| crystal | symmetry | system | functional | cell volume per atom [Å³ per atom] |
|---|---|---|---|---|
| trigonal magnesium cadmium mercury telluride MgCd₂HgTe₄ | #156 | ordered P3m1 structure with 30% unlike-atom pairs | SevenNet-0 (machine-learned potential) | 36 |